Computed values

formula, space group, functional, remark, magnetic moment [μB per atom]
Hg2GeSe4, I-4, r2SCAN, -, 0.00
IrLa₂O₆Zn, "P2₁/c, monoclinic", r2SCAN, the magnetic order is undecided, 0.10
N₂TiY, "R3̄m, rhombohedral", r2SCAN, -, 0.00
B₈HfTi₃, "P6/mmm, hexagonal", r2SCAN, -, 0.00
CuHo₂S, "Cmcm, orthorhombic", HSE06, 4f moments left out, 0.00
AgCuIn₂Se₄, "I4̄, tetragonal", r2SCAN+rVV10, -, 0.00
CoMgO₂, "P4/mmm, tetragonal", r2SCAN+U, -, 0.00
Al₇Ca₆FO₁₆, "I4̄2d, tetragonal", r2SCAN, -, 0.00
hexagonal niobium disilicide, -, r2SCAN, -, 0.00
Cd₂MnTe₃, "P3m1, trigonal", r2SCAN+rVV10, -, 0.00
KLi₂P, "P6/mmm, hexagonal", HSE06, -, 0.00
potassium cuprate(III), "Cmcm, orthorhombic", r2SCAN+U, -, 0.00
FeB2, Pnma, r2SCAN, -, 0.00
Hg2CdZnS4, I-42m, r2SCAN, -, 0.00
Sc2SbS, Pnma, r2SCAN, -, 0.00
BaCrF₇, "P2₁/c, monoclinic", r2SCAN, the magnetic order is undecided, 0.00
Co₄Fe₃Ge₂, "P3̄m1, trigonal", r2SCAN, -, 1.61
lithium orthotellurate, "R3̄, rhombohedral", r2SCAN, -, 0.00
FeO₆V₂, "C2/c, monoclinic", r2SCAN+U, -, 0.00
DyTiFe5Co6, Imm2, r2SCAN, 4f moments left out, 1.61
Ca₃In₂O₆, "Pmc2₁, orthorhombic", HSE06, -, 0.00
As₄BeCdSi₂, "I4̄, tetragonal", r2SCAN, -, 0.00
Ca₃Ni₄Si₄, "I4̄3m, cubic", r2SCAN, -, 0.00
L10 GaTi, -, r2SCAN, -, 0.00
CoPd2, Immm, r2SCAN, -, 0.91
rhombohedral alite (tricalcium silicate), -, r2SCAN, -, 0.00
Ge₇O₁₆Ti, "Immm, orthorhombic", HSE06, -, 0.00
NVZr, "P4/nmm, tetragonal", r2SCAN, -, 0.00
AsBiCd, "R3m, rhombohedral", r2SCAN+rVV10, -, 0.00
MnSiSm, "P4/nmm, tetragonal", r2SCAN+rVV10, 4f moments left out, 0.00
1T-tungsten disulfide, -, vdW-DF3-opt2, -, 0.00
DyFe₂Si₂, "I4/mmm, tetragonal", r2SCAN, 4f moments left out, 1.00